DFT results

Crystal	System	Theory	Remark	Result
clean (10-10)-oriented GaN surface	Mo atom (bonded to 6 F, and to N of the surface) of intact adsorbed MoF6, coverage 1.01 per nm²	HSE06 ΔSCF on r2SCAN+rVV10 geometries	not checked against measurements; less sure, as electrons probably drifted into a level that the hole pulls down; less sure for a transition metal in a compound	core-level Mo 3d5/2 binding-energy shift (relative to Mo bonded to 6 F in gaseous MoF6) -5.83 eV
amorphous Al$_{2}$O$_{3}$ with a surface OH density of 7.2 nm⁻²	Mo atom (bonded to 4 N) of intact adsorbed Mo(NtBu)2(NMe2)2, coverage 0.45 per nm²	HSE06 ΔSCF on r2SCAN+rVV10 geometries	not checked against measurements; one small patch, and a learned potential made the glass; the surface is metastable, as it has a lower form; at best metastable, as a reacted form is lower; a bond of the surface opens; less sure for a transition metal in a compound	core-level Mo 3d5/2 binding-energy shift (relative to Mo bonded to 4 N in gaseous Mo(NtBu)2(NMe2)2) 0.70 eV